In3Ga3N3PAs2 in P1, at 3 GPa
functional: r2SCAN
distance from N to its farthest first-shell neighbor: 2.367 Å
dilatation ΔV/V: -3.094 %

N in C2/m, no. 12, external pressure of 0.5 GPa
functional: HSE06+D3
distance from N to its farthest first-shell neighbor: 1.102 Å
dilatation ΔV/V: -8.512 %

C<sub>2</sub>N<sub>4</sub>O<sub>4</sub>Te<sub>3</sub> in C2/c, no. 15, +3% [100] uniaxial strain
functional: HSE06+D3
distance from N to its farthest first-shell neighbor: 1.897 Å

C<sub>4</sub>H<sub>5</sub>N<sub>3</sub>O<sub>2</sub> in P1, no. 1, external pressure of 1 GPa
functional: r²SCAN+D3(BJ)
distance from N to its farthest first-shell neighbor: 1.454 Å
dilatation ΔV/V: -5.566 %

ordered Ta<sub>0.5</sub>Nb<sub>0.5</sub>N in Cm, no. 8, external pressure of 12 GPa
functional: r2SCAN
distance from N to its farthest first-shell neighbor: 2.108 Å
dilatation ΔV/V: -4.457 %

C10H16N4O4 in P21/c, at 2 GPa
functional: r²SCAN+D3(BJ)
distance from N to its farthest first-shell neighbor: 1.154 Å
dilatation ΔV/V: -8.132 %

C<sub>6</sub>H<sub>18</sub>N<sub>8</sub>O<sub>6</sub>S<sub>2</sub> in P-1, no. 2, ε<sub>biax</sub> = -3.6% in the (001) plane
functional: HSE06+D3
distance from N to its farthest first-shell neighbor: 1.020 Å
strain along the (001) plane normal: 2.880 %

C<sub>9</sub>H<sub>5</sub>N in P-1, no. 2, external pressure of 2 GPa
functional: r²SCAN+D3(BJ)
distance from N to its farthest first-shell neighbor: 1.335 Å
dilatation ΔV/V: -12.27 %

scandium indium aluminum nitride Sc<sub>3</sub>InAl<sub>2</sub>N<sub>6</sub> in Amm2, no. 38, +2.4% [010] uniaxial strain
functional: HSE06
distance from N to its farthest first-shell neighbor: 2.335 Å
mean transverse strain ε<sub>trans</sub>: -0.583 %

ZrGeSiN4 in Imma, (001) in-plane biaxial strain of +0.5%
functional: r2SCAN
distance from N to its farthest first-shell neighbor: 2.181 Å
strain along the (001) plane normal: -0.483 %

Si<sub>2</sub>H<sub>7</sub>NS in Cc, no. 9, ε<sub>biax</sub> = +0.75% in the (001) plane
functional: r²SCAN+rVV10
distance from N to its farthest first-shell neighbor: 1.048 Å
strain along the (001) plane normal: -0.209 %

AgC<sub>2</sub>N<sub>3</sub> in Pnma, no. 62, ε<sub>biax</sub> = +2.4% in the (100) plane
functional: r2SCAN
distance from N to its farthest first-shell neighbor: 1.288 Å
strain along the (100) plane normal: -1.216 %

CH<sub>3</sub>F<sub>2</sub>NOS in P-1, no. 2
functional: HSE06+D3
distance from N to its farthest first-shell neighbor: 1.455 Å

Cd2TaN3 in C2/m, +2.4% uniaxial strain along [100]
functional: HSE06
distance from N to its farthest first-shell neighbor: 2.505 Å
mean transverse strain ε<sub>trans</sub>: -0.684 %

C<sub>6</sub>Al<sub>2</sub>Cl<sub>10</sub>N<sub>2</sub>S<sub>4</sub> in P-1, no. 2, external pressure of 1.5 GPa
functional: r²SCAN+D3(BJ)
distance from N to its farthest first-shell neighbor: 1.338 Å
dilatation ΔV/V: -8.478 %

C<sub>10</sub>H<sub>4</sub>N<sub>2</sub>S<sub>2</sub> in P-1, no. 2, ε<sub>biax</sub> = -1% in the (010) plane
functional: HSE06+D3
distance from N to its farthest first-shell neighbor: 1.158 Å

C<sub>7</sub>H<sub>3</sub>F<sub>2</sub>N in P2<sub>1</sub>/m, no. 11, external pressure of 2 GPa
functional: r²SCAN+D3(BJ)
distance from N to its farthest first-shell neighbor: 1.156 Å
dilatation ΔV/V: -11.06 %

Ba4Zn2PNAs2 in Pm, -0.5% biaxial strain in the (001) plane
functional: r2SCAN
distance from N to its farthest first-shell neighbor: 1.918 Å
strain along the (001) plane normal: 0.461 %

C<sub>5</sub>H<sub>11</sub>NO<sub>2</sub> in P2<sub>1</sub>/c, no. 14, external pressure of 4 GPa
functional: r²SCAN+D3(BJ)
distance from N to its farthest first-shell neighbor: 1.017 Å
dilatation ΔV/V: -17.27 %

Ti<sub>7</sub>C<sub>2</sub>N<sub>5</sub> in C2/m, no. 12, external pressure of 12 GPa
functional: r2SCAN
distance from N to its farthest first-shell neighbor: 2.128 Å
dilatation ΔV/V: -3.825 %

C6H8N2 in P21/c, at 1.5 GPa
functional: r²SCAN+D3(BJ)
distance from N to its farthest first-shell neighbor: 1.338 Å
dilatation ΔV/V: -8.940 %

ZnN6 in C2, +0.8% biaxial strain in the (010) plane
functional: HSE06
distance from N to its farthest first-shell neighbor: 1.222 Å
strain along the (010) plane normal: -0.660 %

C14H8N2Se3 in Pca21
functional: HSE06+D3
distance from N to its farthest first-shell neighbor: 1.323 Å

SbNO in I2<sub>1</sub>2<sub>1</sub>2<sub>1</sub>, no. 24
functional: HSE06
distance from N to its farthest first-shell neighbor: 1.917 Å

C<sub>30</sub>H<sub>16</sub>N<sub>9</sub> in P-1, no. 2
functional: r²SCAN+D3(BJ)
distance from N to its farthest first-shell neighbor: 1.474 Å

C2N2S2Se in Pnma, at 1 GPa
functional: r²SCAN+D3(BJ)
distance from N to its farthest first-shell neighbor: 1.163 Å
dilatation ΔV/V: -6.165 %

C<sub>10</sub>H<sub>8</sub>BrN<sub>3</sub>O<sub>2</sub> in P2<sub>1</sub>/m, no. 11, ε<sub>biax</sub> = +2% in the (001) plane
functional: r²SCAN+D3(BJ)
distance from N to its farthest first-shell neighbor: 1.433 Å

C<sub>6</sub>H<sub>4</sub>ClN<sub>3</sub> in P-1, no. 2, external pressure of 1 GPa
functional: r²SCAN+D3(BJ)
distance from N to its farthest first-shell neighbor: 1.396 Å
dilatation ΔV/V: -5.742 %

C<sub>13</sub>H<sub>6</sub>Cl<sub>2</sub>N<sub>3</sub>O<sub>2</sub> in P2<sub>1</sub>/c, no. 14, ε<sub>biax</sub> = -3% in the (001) plane
functional: HSE06+D3
distance from N to its farthest first-shell neighbor: 1.157 Å

Ga<sub>2</sub>Al<sub>2</sub>N<sub>3</sub>P in Cm, no. 8, -1% [001] uniaxial strain
functional: r2SCAN
distance from N to its farthest first-shell neighbor: 2.125 Å
mean transverse strain ε<sub>trans</sub>: 0.225 %

NbW2CN2 in Amm2
functional: r2SCAN
distance from N to its farthest first-shell neighbor: 2.232 Å

C<sub>7</sub>H<sub>9</sub>N in C2/c, no. 15, external pressure of 1.5 GPa
functional: HSE06+D3
distance from N to its farthest first-shell neighbor: 1.329 Å
dilatation ΔV/V: -10.13 %